Simulation summary

With HSE06, we obtain for Mo3VS8 in Pmm2 a computed energy band gap of 0.0 eV.

Calculations on YbCo$_{2}$Ga$_{2}$ in I4/mmm (-2% isotropic strain within the (001) plane) with HSE06 yield a computed energy band gap of 0.0 eV.

With LDA+U, we obtain for SrCrF$_{4}$ in I4/mcm (AFM stacking of FM (101) layers) a computed energy band gap of 3.8 eV.

With PBEsol+SOC, we obtain for Rb2MgMnF6 in P4/mmm (remark: not the ground state) a computed energy band gap of 2.1 eV.

Calculations on ZrCrSe$_{4}$ in P2/m with r2SCAN+rVV10+SOC yield a computed energy band gap of 0.0 eV.

With HLE17, we obtain for WSn$_{2}$O$_{6}$ in P4$_{2}$/mnm a computed energy band gap of 0.0 eV.

Calculations on TiFe$_{2}$B$_{4}$ in Immm with r²SCAN yield a computed energy band gap of 0.0 eV.

With r²SCAN, we obtain for a two-dimensional crystal of VCl$_{3}$ (keeping the TiCl$_{3}$ lattice) (remark: doubtful) a computed energy band gap of 0.5 eV.

Calculations on Co2CuAl3 in P4/mmm (+1.5% biaxial strain in the (100) plane) with BEEF-vdW yield a computed energy band gap of 0.0 eV.

Calculations on LiSeAsS in Cm (+1% isotropic strain within the (100) plane) with HSE06 yield a computed energy band gap of 0.9 eV.

Calculations on Sc$_{2}$Ni$_{4}$SiGeC$_{2}$ in Amm2 with HSE06 yield a computed energy band gap of 0.0 eV.

With SCAN+rVV10, we obtain for CsRbSrH$_{4}$ in Cmcm (keeping the CsRbCaH$_{4}$ lattice) a computed energy band gap of 3.2 eV.